DFT results

formula; case; functional; remark; orders of magnitude by which uptake on W(110) is faster than on Si₃N₄ at 250 °C; orders of magnitude by which uptake on W(110) is faster than on Si₃N₄ at 400 °C; orders of magnitude by which uptake on W(110) is faster than on Si₃N₄ at 550 °C
bare W(110) versus amorphous Si₃N₄ with surface densities of 4.3 nm⁻² NH₂ and 4.3 nm⁻² NH; initial uptake of WCl5 with no inhibitor, at 10 Pa precursor; transition-state theory on rev-vdW-DF2//r²SCAN+rVV10 (no better than guessing on published processes); "this method missed its lab check on sticking probabilities; first steps on ideal surfaces, not a film's selectivity; one patch of a glass that a learned potential made; the slab has a lower form; this approach missed its lab check on selectivity; uptake on W(110) may be too high"; 0.0; 0.0; 0.0